Calculated properties

CaPt$_2$Ga$_2$, (100)-cut slab, about 8 Å thick, orientation given in the ordered crystal's axes, with barium in place of the outermost calcium
functional: r2SCAN
average DOS within approximately ±0.2 eV of the Fermi level: 0.444 states/eV per atom

MoCoNi$_2$ in I4/mmm, no. 139, (100) slab, 8.7 Å thick film
functional: WC
average DOS within approximately ±0.2 eV of the Fermi level: 1.167 states/eV per atom

HfNbN2 in Pbcm, (100) surface, 12.2 Å film
functional: PBEsol
average DOS within approximately ±0.2 eV of the Fermi level: 0.460 states/eV per atom

SrIn$_2$Bi in Pmmn, no. 59, (100) slab, 9.7 Å thick film
functional: r2SCAN+SOC
average DOS within approximately ±0.2 eV of the Fermi level: 0.359 states/eV per atom

TiNiCuAl in F$\bar{4}$3m, no. 216, (110) slab, 10.4 Å thick film
functional: r2SCAN
average DOS within approximately ±0.2 eV of the Fermi level: 0.585 states/eV per atom

Ho$_2$SbO$_2$ in I4/mmm, no. 139
functional: PBEsol
average DOS within approximately ±0.2 eV of the Fermi level: 2.094 states/eV per atom
spin polarisation of the electronic states near the Fermi level: -94.00 %
max. atomic spin moment m$_s$: 3.730 μ_B

AuAg$_5$Zn$_6$ in C2/m, no. 12, (100) slab, 20.3 Å thick film
functional: r2SCAN
average DOS within approximately ±0.2 eV of the Fermi level: 0.278 states/eV per atom

LaRhSi$_2$ in Cmcm, no. 63, (001) slab, 4.2 Å thick film
functional: r2SCAN
average DOS within approximately ±0.2 eV of the Fermi level: 0.785 states/eV per atom

Zr$_2$NiCu in P2$_1$/m, no. 11, (010) slab, 4.1 Å thick film
functional: r2SCAN+rVV10
average DOS within approximately ±0.2 eV of the Fermi level: 0.695 states/eV per atom

TaBSe in R$\bar{3}$m, no. 166, isolated sheet, 2-layer-thick film
functional: v2-sregTM
average DOS within approximately ±0.2 eV of the Fermi level: 0.199 states/eV per atom

Ti$_3$Ir$_2$NiIn$_2$Al, (010)-cut slab, thickness: approx. 13 Å, indexing: ordered cell
functional: PBEsol
remark: doubtful: the average over energy may be far from the value at the Fermi level itself, and can even change the other way
average DOS within approximately ±0.2 eV of the Fermi level: 0.793 states/eV per atom

BaLaPd$_2$P$_2$ in P$\bar{3}$m1, no. 164, (11$\bar{2}$0) slab, 4.2 Å thick film
functional: PBEsol
remark: doubtful
average DOS within approximately ±0.2 eV of the Fermi level: 1.144 states/eV per atom

Mg$_4$Zr$_5$ in I4/mmm, no. 139, (100) slab, 14.1 Å thick film
functional: vdW-DF3-opt1
average DOS within approximately ±0.2 eV of the Fermi level: 1.234 states/eV per atom

YIr$_2$P$_2$, (100)-cut slab, about 8 Å thick, orientation given in the ordered crystal's axes, with platinum in place of the outermost iridium
functional: r2SCAN
average DOS within approximately ±0.2 eV of the Fermi level: 0.532 states/eV per atom

BaCoAuP in P4/nmm, no. 129, (100) slab, 7.6 Å thick film
functional: LDA
average DOS within approximately ±0.2 eV of the Fermi level: 0.511 states/eV per atom
max. atomic spin moment m$_s$: 0.000 μ_B

ZrTi3N4 in I4/mmm
functional: r2SCAN+rVV10
average DOS within approximately ±0.2 eV of the Fermi level: 0.410 states/eV per atom

AgAl, (100)-cut slab, roughly 9 Å in thickness, a {110} face of the cubic parent, outermost aluminum substituted with tin
functional: PBEsol
remark: doubtful
average DOS within approximately ±0.2 eV of the Fermi level: 0.324 states/eV per atom

Pd$_5$Ni in P4/mmm, no. 123, (110) slab, 5.8 Å thick film
functional: PBEsol
average DOS within approximately ±0.2 eV of the Fermi level: 1.798 states/eV per atom
spin polarisation of the electronic states near the Fermi level: -40.76 %
max. atomic spin moment m$_s$: 0.968 μ_B

CuGa$_2$Te$_4$, (101)-cut slab, about 10 Å thick, orientation given in the ordered crystal's axes, with sulfur in place of the outermost tellurium
functional: PBEsol
average DOS within approximately ±0.2 eV of the Fermi level: 0.589 states/eV per atom

ZnSn$_2$Bi in R3m, no. 160
functional: LDA
average DOS within approximately ±0.2 eV of the Fermi level: 0.419 states/eV per atom
mean Fermi velocity ⟨v$_F$⟩: 8.444 10⁵ m/s

Mg$_2$LaZn$_2$, (100)-cut slab, about 9 Å thick, orientation given in the ordered crystal's axes, with yttrium in place of the outermost lanthanum
functional: PBEsol
average DOS within approximately ±0.2 eV of the Fermi level: 0.731 states/eV per atom

RhPd$_8$ in I4/mmm, no. 139
functional: r2SCAN+SOC
average DOS within approximately ±0.2 eV of the Fermi level: 2.021 states/eV per atom

Ti6Al2C in Fm-3m, (111) surface, 14.1 Å film
functional: PBEsol
average DOS within approximately ±0.2 eV of the Fermi level: 1.275 states/eV per atom
spin polarisation of the electronic states near the Fermi level: 17.76 %
max. atomic spin moment m$_s$: 0.296 μ_B

Mg$_3$La$_3$Ir$_2$Au in P$\bar{6}$2m, no. 189, (10$\bar{1}$0) slab, 13.1 Å thick film
functional: SOGGA
average DOS within approximately ±0.2 eV of the Fermi level: 0.627 states/eV per atom